Calculated properties

r2SCAN+rVV10 predicts that GeO₂(110) (P4₂/mnm) on a CsH(110) (Fm-3m) substrate, lattice match 2 has a work of separation of 0.542 J/m², a shortest distance across of 2.82 Å and an interface dipole of 2.80 eV.
r2SCAN+rVV10 predicts that Au(100) (Fm-3m) on a NdTe(100) (Fm-3m) substrate has a work of separation of 1.83 J/m², a shortest distance across of 2.86 Å and a contact potential of 2.06 eV.
r2SCAN+rVV10 predicts that P-6m2 MoP(10-10) on Pnma NiSi(001) has a work of separation of 2.37 J/m², a shortest distance across of 2.20 Å and a contact potential of 0.835 eV.
r2SCAN+rVV10 with HSE06 band edges predicts that a film of Ni₂Ge(100) (Pnma) on KLaO₂(10-14) (R-3m) (remark: this method failed a lab check: a barrier's change between two metals on one substrate) has an electron barrier of 2.65 eV and a hole barrier of 2.48 eV.
DFT-r2SCAN gives ScSe₃ [Cmcm, No. 63] a formation energy of -1.12 eV per atom.
r2SCAN+rVV10 gives SnF₄(001) (I4/mmm) on a BaSnO₃(100) (Pm-3m) substrate a work of separation of 0.519 J/m², a shortest distance across of 2.26 Å and an interface dipole of 1.18 eV.
r2SCAN+rVV10 with HSE06 band edges gives a film of NiAl(110) (Pm-3m) on BaZrN₂(001) (P4/nmm) (remark: this method failed a lab check: a barrier's change between two metals on one substrate) an electron barrier of 0.800 eV and a hole barrier of 1.18 eV.
r2SCAN+rVV10 with HSE06 band edges predicts that Ge(100) (Fd-3m)/BaWO₄(001) (I4₁/a) has a valence offset (film less substrate) of 4.93 eV and a conduction offset (film less substrate) of -0.618 eV.
r2SCAN+rVV10 predicts that Pm-3m TmTl(100) on I4/mmm Ba4As2O(001) (remark: this method failed a lab check: work of separation) has a work of separation of 0.998 J/m².
r2SCAN+rVV10 with HSE06 band edges predicts that SnO(001) (P4/nmm)/CuInS₂(110) (I-42d) has a valence offset (film less substrate) of 0.446 eV and a conduction offset (film less substrate) of -0.500 eV.
r2SCAN+rVV10 gives LiPd(10-11) (P-6m2) on a LaAlO₃(110) (Pm-3m) substrate a shortest distance across of 1.91 Å and an interface dipole of 0.265 eV.
r2SCAN with hybrid band edges gives the amorphous AlDyO₃/GaN insulator-semiconductor interface (remark: a learned potential made the glass; this method failed a lab check: barrier for electrons; 4f levels left out) an electron barrier of 1.73 eV.